DFT (PBEsol) run on ZnInGaO4 (space group R3m), Co_{In} center, ordered cell, defect charge +1, 1 unpaired spin (remark: its small supercell probably lowers the symmetry; sensitive to a small gap between the defect's levels) finished: Co self-force constant along the softest principal axis = 19.2 eV/Å², intermediate principal value of the onsite force-constant tensor Φ_ii of the cobalt atom = 25.1 eV/Å², largest eigenvalue of the on-site force-constant matrix of Co = 25.5 eV/Å²